First-principles data

Ru<sub>3</sub>WO<sub>8</sub> in No. 71; r²SCAN (remark: doubtful: the cell and its end members may not have kept one structure); mixing enthalpy with respect to P42/mnm RuO<sub>2</sub> and P42/mnm WO<sub>2</sub>: -79.92 meV/atom
RuWO<sub>4</sub> in No. 109; PET-OMAD-S (machine-learned potential) (remark: doubtful: the cell and its end members may not have kept one structure); mixing enthalpy with respect to P42/mnm RuO<sub>2</sub> and P42/mnm WO<sub>2</sub>: -127.6 meV/atom
RuW<sub>3</sub>O<sub>8</sub> in No. 71; r²SCAN (remark: doubtful: the cell and its end members may not have kept one structure); mixing enthalpy with respect to P42/mnm RuO<sub>2</sub> and P42/mnm WO<sub>2</sub>: -81.66 meV/atom